We ran r2SCAN on an O atom (bonded to 1 In and 2 Ga; 3.12 Å from the defect) at an O vacancy (charge +2; the missing O was bonded to 1 In and 2 Ga; nearest metals Ga at 2.1 Å, Ga at 2.4 Å, Ga at 2.8 Å, In at 3.2 Å and Ga at 3.4 Å) in amorphous InGaO_x (In/Ga = 1/2) (remark: such values missed their lab check; a learned potential made the glass; includes a lasting rearrangement of the glass) and found that its ¹⁷O quadrupole coupling C_Q (eQV_zz/h) is 6.13 MHz and its quadrupolar asymmetry parameter η<sub>Q</sub> is 0.66.

When an O atom (bonded to 3 Ga; 2.95 Å from the defect) at an O vacancy (charge 0; the missing O was bonded to 2 Ga and 1 Zn; nearest metals Ga at 1.2 Å, Ga at 1.6 Å, Zn at 2.5 Å, Ga at 3.1 Å and Ga at 3.3 Å) in amorphous GaZnO_x (Ga/Zn = 5/1) is calculated with HSE06 on r2SCAN geometries (remark: such values missed their lab check; a learned potential made the glass), the ¹⁷O quadrupole coupling C_Q (eQV_zz/h) is 5.62 MHz.

When an O atom (bonded to 2 Ga and 1 Zn; 3.56 Å from the defect) at interstitial H (charge -1; as a hydroxyl; nearest metals Ga at 2.4 Å, Ga at 2.5 Å, Ga at 2.6 Å, Ga at 3.0 Å and In at 3.1 Å) in amorphous In-Ga-Zn oxide (In:Ga:Zn = 1:4:1) is calculated with LAK on r2SCAN geometries (remark: such values missed their lab check; a learned potential made the glass; metals trap two of the electrons, and in HSE06 such forms are almost never as stable as charge +1), the ¹⁷O quadrupole coupling C_Q (eQV_zz/h) is 4.48 MHz.

We ran HSE06 on r2SCAN geometries on an O atom (bonded to 1 Ga and 3 Zn at 1.91 to 2.23 Å) in amorphous GaZnO_x (Ga/Zn = 2/1) (defect-free quenched configuration #3) (remark: such values missed their lab check; a learned potential made the glass) and found that its ¹⁷O quadrupole coupling C_Q (eQV_zz/h) is 3.18 MHz.

When an O atom (bonded to 3 In and 1 Zn; 3.02 Å from the defect) at an O vacancy holding one H (charge +1; as H on metal; the missing O was bonded to 2 In and 1 Ga; nearest metals Ga at 1.8 Å, In at 2.1 Å, In at 2.6 Å, In at 3.2 Å and In at 3.7 Å) in non-crystalline In–Ga–Zn oxide with [In]:[Ga]:[Zn] = 3:1:1 is calculated with r2SCAN (remark: such values missed their lab check; a learned potential made the glass), the ¹⁷O quadrupole coupling C_Q (eQV_zz/h) is -3.92 MHz and the quadrupolar asymmetry parameter η<sub>Q</sub> is 0.87.

We ran HSE06 on r2SCAN geometries on an O atom (bonded to 1 In and 3 Zn; 3.54 Å from the defect) at interstitial H (charge -1; as a hydroxyl; nearest metals In at 2.5 Å, In at 2.6 Å, In at 2.8 Å, In at 2.9 Å and In at 3.3 Å) in amorphous InZnO_x (In/Zn = 1/2) (remark: such values missed their lab check; a learned potential made the glass; metals trap two of the electrons, and in HSE06 such forms are almost never as stable as charge +1; includes a lasting rearrangement of the glass) and found that its ¹⁷O quadrupole coupling C_Q (eQV_zz/h) is -2.58 MHz.

When an O atom (neighbours Zn at 1.86 Å (which has 3 O), Ga at 1.86 Å (4 O), Zn at 1.95 Å (4 O); 2.97 Å from the defect) at an O vacancy holding one H (charge +1; as H on metal; the missing O was bonded to 4 Zn; nearest metals Zn at 1.8 Å, Zn at 2.1 Å, Zn at 2.7 Å, Zn at 2.8 Å and Ga at 3.5 Å) in non-crystalline In–Ga–Zn oxide with [In]:[Ga]:[Zn] = 1:3:6 is calculated with HSE06 on r2SCAN geometries (remark: such values missed their lab check; a learned potential made the glass), the ¹⁷O quadrupole coupling C_Q (eQV_zz/h) is 4.36 MHz and the quadrupolar asymmetry parameter η<sub>Q</sub> is 0.07.

We ran r2SCAN on an O atom (bonded to 2 In and 1 Ga at 1.82 to 2.22 Å) in non-crystalline In–Ga–Zn oxide with [In]:[Ga]:[Zn] = 3:2:1 (defect-free quenched configuration #6) (remark: such values missed their lab check; a learned potential made the glass) and found that its ¹⁷O quadrupole coupling C_Q (eQV_zz/h) is 5.60 MHz and its quadrupolar asymmetry parameter η<sub>Q</sub> is 0.31.

We ran HSE06 on r2SCAN geometries on an O atom (bonded to 3 In and 1 Zn; 3.03 Å from the defect) at an O vacancy (charge 0; the missing O was bonded to 2 In and 2 Zn; nearest metals In at 1.7 Å, In at 2.0 Å, Zn at 2.1 Å, Zn at 2.5 Å and In at 3.6 Å) in amorphous InZnO_x (In/Zn = 1/1) (remark: such values missed their lab check; a learned potential made the glass) and found that its ¹⁷O quadrupole coupling C_Q (eQV_zz/h) is 2.49 MHz.

We ran r2SCAN on an O atom (bonded to 1 In and 2 Ga; 3.01 Å from the defect) at an O vacancy holding one H (charge +1; as H on metal; the missing O was bonded to 2 Ga and 1 Zn; nearest metals Ga at 1.6 Å, Zn at 2.6 Å, Ga at 2.7 Å, Ga at 2.9 Å and Ga at 3.1 Å) in amorphous In-Ga-Zn oxide (In:Ga:Zn = 1:2:1) (remark: such values missed their lab check; a learned potential made the glass) and found that its ¹⁷O quadrupole coupling C_Q (eQV_zz/h) is 4.75 MHz and its quadrupolar asymmetry parameter η<sub>Q</sub> is 0.78.

When an O atom (bonded to 2 In and 1 Ga; 3.23 Å from the defect) at an O vacancy holding one H (charge -1; as H on metal; the missing O was bonded to 2 In and 2 Ga; nearest metals Ga at 1.8 Å, In at 2.3 Å, In at 2.6 Å, Ga at 3.4 Å and Ga at 3.5 Å) in amorphous In-Ga oxide (In:Ga = 3:1) is calculated with r2SCAN (remark: such values missed their lab check; a learned potential made the glass; the structure isn't a minimum in HSE06; it may ionize in a larger cell; metals trap two of the electrons, and in HSE06 such forms are almost never as stable as charge +1; includes a lasting rearrangement of the glass), the ¹⁷O quadrupole coupling C_Q (eQV_zz/h) is 6.39 MHz and the quadrupolar asymmetry parameter η<sub>Q</sub> is 0.50.

When an O atom (bonded to 4 In at 2.11 to 2.29 Å) in amorphous InZnO_x (In/Zn = 5/1) (defect-free quenched configuration #3) is calculated with r2SCAN (remark: such values missed their lab check; a learned potential made the glass; the sign means little, as η is near 1), the ¹⁷O quadrupole coupling C_Q (eQV_zz/h) is -1.49 MHz and the quadrupolar asymmetry parameter η<sub>Q</sub> is 0.95.